Crystal & Space group & System & Functional & Remark & Result \\
\hline
film of Pm$\bar{3}$m TbMg (100) on P4/nmm WO$_{3}$ (001) & - & - & r2SCAN+rVV10 & - & minimum interfacial distance 2.04 Å; interface dipole barrier -2.99 eV \\
Imma Zn$_{2}$SnO$_{4}$ (001) [spinel (100)] on a P6$_{3}$/mmc YCuO$_{2}$ (11$\bar{2}$2) substrate & - & - & r2SCAN+rVV10 with HSE06 band edges & - & valence band step from the substrate to the film -1.09 eV; conduction band step from the substrate to the film -2.20 eV \\
I-42d AgInS2(101) on R3m InSe(0001) & - & - & r2SCAN+rVV10 & - & work of separation (WoS) 0.236 J/m^2; minimum interfacial distance 3.18 Å; interface dipole barrier 0.211 eV \\
Pbcn CaNb$_{2}$O$_{6}$ (100) on an I$\bar{4}$ ZnGa$_{2}$Se$_{4}$ (100) substrate & - & - & r2SCAN+rVV10 with HSE06 band edges & - & valence band step from the substrate to the film 1.63 eV; conduction band step from the substrate to the film 4.49 eV \\
Pm$\bar{3}$m AuZn (100) contact on Pnma CuSbS$_{2}$ (001) & - & - & r2SCAN+rVV10 with HSE06 band edges & this method failed a lab check: a barrier's change between two metals on one substrate & Schottky barrier Φ$_{n}$ 0.823 eV; Schottky barrier Φ$_{p}$ 0.816 eV \\
film of tetragonal NbP(001) on tetragonal K2PtCl4(001) & - & - & r2SCAN+rVV10 with HSE06 band edges & this method failed a lab check: a barrier's change between two metals on one substrate & Schottky barrier Φ$_{n}$ 0.436 eV; Schottky barrier Φ$_{p}$ 2.63 eV \\
R-3 La4Ti3O12(0001) on P63/mmc MoS2(0001) & - & - & r2SCAN+rVV10 & - & work of separation (WoS) 0.501 J/m^2; minimum interfacial distance 3.18 Å; interface dipole barrier -0.351 eV \\
Fd-3m YRh2(110) on P2/c InTaO4(110) & - & - & r2SCAN+rVV10 & this method failed a lab check: work of separation & work of separation (WoS) 2.94 J/m^2 \\
R-3m CdCN2(01-12) on Pm-3m BaSnO3(110) & - & - & r2SCAN+rVV10 & - & work of separation (WoS) 0.964 J/m^2; minimum interfacial distance 2.20 Å; interface dipole barrier 0.00187 eV \\
Immm Nb3B4(001) on Fm-3m Al(111), fit 3 & - & - & r2SCAN+rVV10 & - & work of separation (WoS) 3.58 J/m^2; minimum interfacial distance 2.51 Å; contact potential difference V$_{CPD}$ -0.0224 eV \\
Pm-3m ScAl3(110) on P63/mmc YCuO2(11-20) & - & - & r2SCAN+rVV10 & this method failed a lab check: work of separation & work of separation (WoS) 1.42 J/m^2 \\
Im-3m W(110) on P212121 As2O5(110) & - & - & r2SCAN+rVV10 & - & minimum interfacial distance 2.03 Å; interface dipole barrier -0.138 eV \\
film of P$\bar{3}$m1 Sb$_{2}$Te (0001) on Fm$\bar{3}$m CeO$_{2}$ (111) & - & - & r2SCAN+rVV10 & - & minimum interfacial distance 3.09 Å; interface dipole barrier -0.0550 eV \\
SrGeSe$_{2}$ & Pnma, no. 62 & carriers: electrons & HSE06 with spin-orbit coupling where it matters, at 300 K & - & m*$_{DOS}$,e (HSE06) 0.83 m_e \\
Fm$\bar{3}$m Cu (100) contact on Immm K$_{2}$PtS$_{2}$ (011), coincidence cell 2 & - & - & r2SCAN+rVV10 with HSE06 band edges & this method failed a lab check: a barrier's change between two metals on one substrate & Schottky barrier Φ$_{n}$ 0.612 eV; Schottky barrier Φ$_{p}$ 1.79 eV \\
film of P6$_{3}$/mcm Ta$_{5}$N$_{6}$ (0001) on F$\bar{4}$3m AlSb (111)B & - & - & r2SCAN+rVV10 & - & minimum interfacial distance 1.89 Å; interface dipole barrier 0.342 eV \\